| crystal | case | theory | remark | vacancy exchange barrier with a neighboring Pd vacancy [eV] |
|---|---|---|---|---|
| Rh on Pd's site in amorphous Pd80Si20 | mean over sites | PBEsol on r2SCAN geometries | not checked against measurements; a learned potential made the glass; some hops end in hardly any well; other atoms move most in some hops; some hops don't start from their lowest state; sites were chosen for an easy hop of the host's atom | 0.19 |
| W on Pd's site in amorphous Pd78Cu6Si16 | mean over sites | PBEsol on r2SCAN geometries | not checked against measurements; a learned potential made the glass; sites were chosen for an easy hop of the host's atom | 0.60 |
| Au on Pd's site in amorphous Pd78Cu6Si16 | mean over sites | PBEsol on r2SCAN geometries | not checked against measurements; a learned potential made the glass; some hops end in hardly any well; sites were chosen for an easy hop of the host's atom | 0.28 |
| Al-for-Pd substitution in amorphous Pd80Si20 | site-averaged | PBEsol on r2SCAN geometries | not checked against measurements; a learned potential made the glass; some hops end in hardly any well; sites were chosen for an easy hop of the host's atom | 0.19 |
| Pt on Pd's site in amorphous Pd78Cu6Si16 | mean over sites | PBEsol on r2SCAN geometries | not checked against measurements; a learned potential made the glass; some hops end in hardly any well; sites were chosen for an easy hop of the host's atom | 0.48 |